Computed values

Calculations on a V_N–H complex near the SiO₂/polar GaN interface (distance from interface 2 5.9 Å, within GaN, (0001̄) N-face in contact with SiO₂) with HSE06 (remark: one site in one model; shallow levels aren't counted; the passivant doesn't stay bonded at the defect; its depth differs with its charge) yield a most stable defect charge state with the Fermi energy at the valence-band maximum of GaN of 4 e and an equilibrium charge state with EF at the conduction band edge of GaN of 0.00 e. Calculations on an N vacancy with added OH near the interface of Si3N4 on the polar faces of GaN (distance from interface 1 1.4 Å, within GaN, (0001) Ga-face in contact with Si₃N₄) with r2SCAN (remark: one site in one model; shallow levels aren't counted; the passivant doesn't stay bonded at the defect; includes a wider rearrangement of the stack) yield a most stable defect charge state with the Fermi energy at the valence-band maximum of GaN of 2 e and an equilibrium charge state with EF at the conduction band edge of GaN of 0.00 e. With TASK, we obtain for C on N's site near the interface of Al2O3 on GaN(0001) (4.1 Å into the GaN from interface 1, the Ga face, (0001), of GaN against Al2O3) (remark: one site in one model; shallow levels aren't counted) a most stable defect charge state with the Fermi energy at the valence-band maximum of GaN of 0.00 e and an equilibrium charge state with EF at the conduction band edge of GaN of -1 e. With HISS, we obtain for an O vacancy near the interface of Al2SiO5 on GaN(0001) (3.0 Å into the amorphous Al2SiO5 from interface 1, the Ga face, (0001), of GaN against Al2SiO5, at a site bonded to 1 Al + 1 Si) (remark: one site in one model; shallow levels aren't counted; includes a wider rearrangement of the stack; a lower structure may be missing) a most stable defect charge state with the Fermi energy at the valence-band maximum of GaN of 2 e and an equilibrium charge state with EF at the conduction band edge of GaN of 0.00 e.